DFT results

Q: What does DFT (r2SCAN) give for spinel ZnSc2O4?
A: The cell volume per atom is 11.9 Å^3/atom.